DFT results

Pb₂SSe [#6], neutral lead monovacancy (site 1 of 6), 24-atom supercell
functional: PBEsol
mean outward relaxation of the nearest neighbours around the defect: 0.068 Å
largest displacement of a host atom: 0.102 Å

HfTiTe₄ [#164], neutral tellurium monovacancy (site 1 of 4), 36-atom supercell
functional: r²SCAN+D3(BJ)
mean outward relaxation of the nearest neighbours around the defect: 0.343 Å
largest displacement of a host atom: 0.373 Å